r2SCAN run on B31 nickel monosilicide, V_Si–As_Si complex, most stable configuration on the diffusion path (remark: not checked against measurements) finished: lowest principal value of the elastic dipole (positive if it expands the crystal) = -4.8 eV, middle principal value of the elastic dipole (positive if it expands the crystal) = -2.9 eV, highest principal value of the elastic dipole (positive if it expands the crystal) = 2.2 eV